Simulation summary

Calculations on Ga5AlSb5As (space group P3m1) with PBEsol+D3 yield an energy of formation of -0.1 eV/atom.
With AM05, we obtain for Ti4Mn (space group I4/m, tetragonal) (remark: doubtful: it includes the strain energy of another functional's geometry) an energy of formation of -0.1 eV/atom.
Calculations on LaYSbTe (space group R3m, rhombohedral) with optB86b-vdW yield an energy of formation of -1.4 eV/atom.
Calculations on Ca3PbF8 (space group Pm-3m, cubic) with DFT-PBEsol yield an energy of formation of -3.5 eV/atom.